DFT results

Crystal; Symmetry; System; Functional; Result
eulytite (Bi4Si3O12); -; -; r2SCAN; "electronic contribution to the dielectric constant 3.93; wavenumber of the lowest optical phonon at the Γ point 54 cm⁻¹; highest optical phonon frequency for q → 0 including the nonanalytic term 994 cm⁻¹"
rock salt MgSe; -; -; DD-r²SCANH with spin-orbit coupling; energy by which the lowest direct gap exceeds the band gap with the DD-r2SCANH functional 0.94 eV
SrSn2P2; R-3m; -; r²SCAN+rVV10; formation energy per atom -0.62 eV atom⁻¹
MgNiCrO4; P4122; -; r²SCAN+U; formation energy per atom -2.10 eV atom⁻¹
Fe3Al; P4/mmm; (001) surface, slab: large; RPBE; RPBE adsorption energy of N -0.78 eV
LuMoO3; Pnma; -; HSE06; calculated bandgap 2.79 eV
Ni3Be2; P4/mmm; -; r2SCAN; formation energy per atom -0.35 eV atom⁻¹
NbCo2Zn; Fm-3m; -; r2SCAN; net spin moment 0.00 μ_B/atom